Calculated properties

compound & symmetry & case & theory & remark & change in work of separation per Mg solute atom vs. the undoped crystal, without surface relaxation [eV] & maximum traction under rigid separation [GPa] & relative change in peak traction with respect to the pure crystal [%] \\
\hline
Co & P6$_3$/mmc & cleavage along a (0001) plane doped with Mg at Co sites, 1 Mg per 4 primitive in-plane unit cells (planar density 4.78 × 10¹⁴ cm⁻²), electrically neutral cell, fracture plane between layers initially 1.98 Å apart & DFT (PBEsol) & not checked against measurements & -0.66 & 32.2 & -11.4 \\